Computed values

SevenNet-l3i5 (machine-learned potential) predicts that Cr2B (space group Fddd) (+1.2% biaxial strain in the (001) plane) has an energy difference ΔE with respect to the unstrained lattice of 4.475 meV/atom and a mean in-plane stress σ_∥ (positive = tensile) of 6.217 GPa.

PET-MAD-S 1.6 (machine-learned potential) gives HfTi2PdNi3P4 (space group Pm) (-1% biaxial strain in the (001) plane) an energy difference ΔE with respect to the unstrained lattice of 2.511 meV/atom and a mean in-plane stress σ_∥ (positive = tensile) of -2.885 GPa.